Simulation summary

| formula | case | method | result |
|---|---|---|---|
| Be-substituted Pbca Hf0.5Zr0.5O2 (antipolar orthorhombic), Be/(all cations) = 3.12%, compensating O vacancy site fraction = 1.56% | clamped to the polar phase's (111) plane at 0% biaxial strain, in its own lowest orientation, one quasi-random Zr16Hf15BeO63 cell | r2SCAN+rVV10 | average Bader charge of Be 1.76 e; average Bader charge of Hf 2.73 e; average Bader charge of Zr 2.69 e; average Bader charge of O -1.36 e |
| Be-doped, O-deficient tetragonal ZrO2 (P42/nmc) with Be on 3.12% of cation sites and compensating vacancies on 1.56% of O sites | clamped to the polar phase's (111) plane at 0% biaxial strain, in its own lowest orientation, one quasi-random Zr31BeO63 cell | r2SCAN+rVV10 | average Bader charge of Be 1.76 e |